Crystal & Space group & System & Functional & Remark & Result \\
\hline
CuAl$_{7}$ & Fm-3m, #225 & neutral antisite copper on the aluminum sublattice (next to 10 Al and 2 Cu), 64-atom cell, Al-rich & GGA-PBEsol & - & formation energy 0.05 eV \\
La$_{2}$NiGeO$_{6}$ & C2/m, #12 & germanium-site indium, 1 in 4 & r2SCAN meta-GGA & not the ground state & substitution energy 2.09 eV \\
In$_{4}$SSe$_{2}$Te$_{3}$ & Cm, #8 & - & DFT-LDA & - & density of states within about 0.4 eV of the Fermi level 0.208 states/eV per atom \\
La$_{2}$Pt$_{3}$GaSi$_{4}$ & P-4m2, #115 & neutral silicon vacancy (site 1 of 3), 30-atom cell, from the pure elements & PET-OMat-S (machine-learned potential) & - & formation energy 1.70 eV \\
Fe$_{2}$IrRh$_{6}$ & C2/m, #12 & - & GGA-PBEsol & without LO-TO splitting & highest zone-center phonon 258 cm⁻¹ \\
(100)-oriented DyNi₂P₂ surface & No. 139 & film thickness 3.8 Å & GGA-PBEsol & - & work function 3.89 eV \\
(110)-oriented RuNi$_{2}$Cu surface & P4/mmm, #123 & 5.4 Å film & GGA-PBEsol & - & density of states within about 0.2 eV of the Fermi level 1.334 states/eV per atom \\
Sc15TaAg8Zn8 & I4mm & - & HSE06 hybrid DFT & - & density of states within about 0.4 eV of the Fermi level 0.561 states/eV per atom \\